Crystal & Case & Method & Remark & Result \\
\hline
Hf_Mo in a-MoN & mean value over the sites sampled & DFT (r2SCAN) & not checked against measurements; a learned potential made the glass; some hops don't start from their lowest state; sites were chosen for an easy hop of the host's atom & migration energy for exchange with a neighbouring Mo vacancy 0.69 eV \\
Ge_Mo in a-MoN & mean value over the sites sampled & DFT (r2SCAN) & not checked against measurements; a learned potential made the glass; other atoms move most in some hops; some hops end in hardly any well; sites were chosen for an easy hop of the host's atom & migration energy for exchange with a neighbouring Mo vacancy 0.54 eV; ΔQ relative to Mo self-diffusion (ΔEm − Eb, vacancy mechanism, Eb > 0 for attraction) -1.37 eV \\